Computed values

(101) orthorhombic nickel monogermanide surface, top layer Ge, then Ge and 2 Ni by r2SCAN -> vacuum work function 4.94 eV
brannerite-type magnesium metavanadate, antisite vanadium on the Mg sublattice by HSE06 -> ε(0/+) − E$_{v}$ 3.21 eV, E$_{c}$ − ε(0/+) 0.95 eV
Ba$_{2}$SrSeO$_{6}$ in Fm$\bar{3}$m, cubic, La$_{\mathrm{Sr}}$, at the allowed chemical potentials that minimize its formation energy by r2SCAN with HSE06 band edges -> E$_{form}$ (E$_{F}$ at midgap) 0.60 eV
wurtz-stannite Ag$_{2}$CdSiS$_{4}$, Li$_{\mathrm{Cd}}$, at the allowed chemical potentials that minimize its formation energy by r2SCAN with HSE06 band edges (remark: further charges may be stable) -> E$_{form}$ (E$_{F}$ at midgap) -0.25 eV
stannite CZGeSe, Cr$_{\mathrm{Zn}}$ by r2SCAN with HSE06 band edges -> N$_{unpaired}$ (q = +1) 3, N$_{unpaired}$ (q = 0) 4
(010) RbSbBrF$_{3}$ surface in P$\bar{1}$, triclinic, top layer F, then Rb, from the bulk band edges by r2SCAN -> ionization potential (IP) 6.49 eV
monoclinic zirconium oxide, Zn$_{\mathrm{i}}$ diffusion, q=+2 by HSE06 -> E$_{mig}$ within the (1 0 0) plane 2.06 eV
diamond cubic Si in Fd-3m, interstitial H by r2SCAN with HSE06 band edges (remark: further charges may be stable) -> zero-phonon line for hole capture in charge state -1 0.81 eV, reorganization energy for hole capture by the q = -1 defect 0.43 eV